Calculated properties

## beta-Li<sub>2</sub>TiO<sub>3</sub>
r2SCAN results
remark: without LO-TO splitting
highest phonon wavenumber at q = 0 (without LO–TO splitting): 734 cm^-1

## triclinic SrH<sub>4</sub>P<sub>2</sub>O<sub>6</sub> in P-1
r²SCAN+rVV10 results
Sr RMS displacement per axis at 0 K: 0.042 Å
H RMS displacement per axis at 0 K: 0.133 Å
P RMS displacement per axis at 0 K: 0.049 Å
O RMS displacement per axis at 0 K: 0.068 Å

## orthorhombic Zn(AsF<sub>6</sub>)F in Imma
r2SCAN results
u<sub>rms</sub>(F) along a at 298 K: 0.155 Å
root-mean-square displacement of fluorine atoms along b at 298 K: 0.167 Å
rms displacement of F along c at 298 K: 0.177 Å

## beta′-NbRu, Nb 3d level, reference: niobium, in space group 229
r2SCAN results
XPS binding energy referenced to E<sub>F</sub>: 203.60 eV
core-level shift (CLS): 1.30 eV
ΔBE (initial-state contribution): 1.40 eV
screening contribution to ΔE<sub>B</sub>: -0.10 eV